Calculated properties

According to DD-RSH-CAM, a Rh dopant on an In site in InSb has a nearest-neighbor Rh-Sb distance (charge state 0) of 2.53 Å, a displacement of Rh from the lattice site in charge state 0 of 0.20 Å, a nearest-neighbor Rh-Sb distance (charge state -1) of 2.56 Å and a displacement of Rh from the lattice site in charge state -1 of 0.11 Å.